Simulation summary

Ba3Bi2O6 (P-1), positive charge carriers (holes) by r2SCAN+SOC (remark: The holes are so heavy that they may hop rather than move in bands, which the calculation assumes) => maximum PF/τ at room temperature 3.6 ×10¹⁰ W/(m K² s), maximum PF/τ at 600 K 3.9 ×10¹⁰ W/(m K² s), maximum PF/τ at 900 K 4.3 ×10¹⁰ W/(m K² s)
VPd6Ag5 (Cmmm) by DFT-r2SCAN => EFG V_zz (V) -1.82 ×10²¹ V/m², EFG asymmetry parameter η at the V site 0.93, absolute value of eQV_zz/h at the vanadium nucleus 2.29 MHz, frequency of the uppermost V NQR line 0.445 MHz